First-principles data

[PBE] Au3In (Pmmn), (100) surface, 4.7 Å film: near-Fermi-level density of states (DOS, window half-width ≈ 0.2 eV) = 0.293 states/eV per atom
[PBEsol] rhombohedral PbCdTe2 (No. 166), (11-20) surface plane, 6.6 Å film: surface energy per unit area = 0.4 J m⁻²
[PET-OMat-S+D3(BJ) (machine-learned potential)] ScAlN2 (R-3m), (10-10) surface, 5.2 Å film: surface energy per unit area = 3.2 J m⁻²
[r2SCAN] L11 PtPd (No. 166): near-Fermi-level density of states (DOS, window half-width ≈ 0.2 eV) = 1.815 states/eV per atom, ⟨v_F⟩ = 3.456 10⁵ m/s
[PBEsol] rhombohedral HfZrCN (No. 160), (11-20) surface plane, 6.5 Å film: average nearest-neighbor distance ⟨d_NN⟩ = 2.132 Å, film thickness (nucleus to nucleus) = 4.799 Å, shortest nearest-neighbor distance = 2.097 Å
[PBEsol] orthorhombic Ag3Sb (No. 25), substitutional Mg impurity at the Ag site (site 3 of 3), 1 in 24 (remark: doubtful: it includes the strain energy of another functional's geometry): substitutional energy = -0.7 eV
[r2SCAN+D3(BJ)] W2SSe3 (Pmc21), sheet, 1 layer (remark: doubtful): electron affinity χ = 3.8 eV
[PW91] rhombohedral ordered Sr0.5Ca0.5S0.5Te0.5 (No. 160), (11-20) surface plane, 6.6 Å film: electron affinity χ = 2.3 eV